a-Ta<sub>2</sub>O<sub>5</sub> with chemisorbed Ru(EtCp) (OH: 4.7 nm⁻², bound through O, formed from Ru(EtCp)2 + O-H* with EtCpH released), reaction Ru(EtCp)* + H2 → RuH(EtCp)* + H* (with that H on an atom that held the fragment), 1.27 nm² supercell; r2SCAN+rVV10 (remark: not checked against measurements; one patch of a glass that a learned potential made; the adsorbed molecule has a nearly broken bond; the slab has a lower form); activation barrier relative to the adsorbed state: 1.25 eV
GaN(0001) with 75% of the surface Ga atoms bearing OH and 25% bearing H<sub>2</sub>O, reaction O-H* + SiMe3(NMe2) → O-SiMe3* + HNMe2 (SiMe3(NMe2) = (dimethylamino)trimethylsilane), 1.05 nm² supercell; r2SCAN+rVV10 (remark: this method missed its lab check on barriers; the polar slab has an unscreened field; the saddle may be that of another motion; the slab has a lower form); activation barrier relative to the adsorbed state: 1.27 eV; apparent barrier (transition state vs. separated reactants): 0.60 eV
otherwise H-covered Si(110), reaction SnH3* → SnH* + H2(g) (elimination from an adsorbed fragment; the group's H leaves with one of its own H atoms) at two bonded surface atoms (Ge-SnH3 and Ge-H), 1.25 nm² cell; RPBE//r2SCAN+rVV10 (remark: not checked against measurements; a higher saddle may lie on the way; the surface rearranged as it relaxed); activation energy: 1.25 eV; reverse barrier from the adsorbed products: 0.96 eV
amorphous SiO<sub>2</sub> surface with an OH density of 4.1 nm⁻², reaction O-H* + TiI4 → O-TiI3* + HI, 1.45 nm² supercell; r2SCAN+rVV10 (remark: this method missed its lab check on barriers; a lower path may exist; one patch of a glass that a learned potential made; the slab has a lower form); activation barrier relative to the adsorbed state: 0.43 eV; apparent barrier (transition state vs. separated reactants): -0.35 eV
pristine RuAl(110) surface, etch step CCl4(g) → CCl3 (on 1 Ru) + Cl (on 1 Ru), where the CCl3 is held only through its Cl, with no bond from its C to the surface (CCl4 breaking its C-Cl bond), 1.00 nm² surface cell; r2SCAN+rVV10 (remark: not checked against measurements; r2SCAN+rVV10's magnetism here may be an artefact); E<sub>a</sub> from the adsorbed state: 0.16 eV; energy of the transition state relative to the isolated reactants: -1.28 eV; overall activation barrier (maximum energy increase from any state to a subsequent one): 0.16 eV
amorphous TiO<sub>2</sub> surface with an OH density of 4.1 nm⁻², reaction O-H* + Mo(NtBu)2(NMe2)2 → O-Mo(NtBu)(NHtBu)(NMe2)2* (Mo(NtBu)2(NMe2)2 = bis(tert-butylimido)bis(dimethylamido)molybdenum), 1.46 nm² supercell; r2SCAN+rVV10 (remark: this method missed its lab check on barriers; one patch of a glass that a learned potential made); activation barrier relative to the adsorbed state: 0.31 eV; apparent barrier (transition state vs. separated reactants): -1.56 eV
amorphous Al2O3 with 7.2 OH per nm², reaction SiMe2Cl2 → SiMe2Cl* + Cl* (SiMe2Cl2 = dichlorodimethylsilane), 1.11 nm² cell; r2SCAN+rVV10 (remark: this method missed its lab check on barriers; a lower path may exist; one patch of a glass that a learned potential made; the slab has a lower form); activation barrier relative to the adsorbed state: 1.22 eV; apparent barrier (transition state vs. separated reactants): 0.28 eV
β-Si3N4(0001) with 6.0 NH2 and 6.0 NH per nm², reaction N-H* + SiMe2(NMe2)2 → N-SiMe2(NMe2)* + HNMe2 (first ligand exchange), 1.50 nm² cell; HSE06-D3(BJ)//r2SCAN+rVV10 (remark: r2SCAN+rVV10 missed its lab check on barriers); E<sub>a</sub> from the adsorbed state: 1.73 eV; apparent activation energy (TS relative to the separated reactants): 1.07 eV; reverse barrier from the adsorbed products: 1.94 eV; overall activation energy, largest rise from any state to a later one, with desorption included: 1.73 eV